Computed values

crystal  space group  system  method  remark  result
Mg₃HfTi₂Pt₆  Cmmm  -  DFT-PBEsol  -  calculated energy band gap 0.00 eV
V₂Cr₃  I4/mmm  -3% biaxial strain in the (001) plane, other dimensions held  PET-OMat-S (machine-learned potential)  -  E(ε) − E(0) 38.42 meV per atom; mean in-plane normal stress in the tension-positive convention -18.25 GPa
In₄BAs₄Sb  R3m  -  DFT (LDA)  -  electronic DOS in a window of about ±0.2 eV centered on the Fermi energy 0.068 states/eV per atom
WAu₅  P6̄2m  -  DFT-PBEsol  -  electronic DOS in a window of about ±0.2 eV centered on the Fermi energy 0.578 states/eV per atom
Y₄FeRuCo₂  Pm  +0.75% biaxial strain in the (010) plane  PBEsol+DMFT  -  max. long-lived d moment (PM state) 0.978 Bohr magnetons; largest unscreened (instantaneous) d-shell local moment 2.002 Bohr magnetons; quasiparticle mass enhancement 1.711
lithium hydroxide  R3m  -  BLYP  -  calculated energy band gap 4.80 eV
Ti2Pd2GeSi  Pmc21  -  DFT-r2SCAN  -  Hill shear modulus 84.31 GPa; Young's modulus (Voigt–Reuss–Hill average) 217.1 GPa; ν_VRH 0.288; polycrystalline longitudinal elastic wave velocity vl 6.138 km s⁻¹; polycrystalline shear wave velocity 3.351 km s⁻¹; ΘD (elastic) 450.3 K
NiNa₂Mn₂O₆  R3  on the lattice of NiAg2Mn2O6  DFT-HSE06  -  net magnetization 0.18 μB per atom
SrMnPb  P4/nmm  -  HISS  not the ground state  net magnetization 1.63 μB per atom
lithium barium orthosilicate  I4̄2m  -2% biaxial strain in the (100) plane  GW (G₀W₀@HSE06)  -  calculated minimum direct energy gap 7.624 eV; median photon energy of the optical transitions 14.03 eV
ordered Zr₀.₅Ti₀.₅C  P3̄m1  -  PET-OMat-S (machine-learned potential)  -  softest optical mode frequency at q = 0 (negative if unstable) 105.7 cm^-1
C₃₄H₄₄  P1̄  at 3 GPa  r2SCAN+rVV10  -  calculated energy band gap 1.34 eV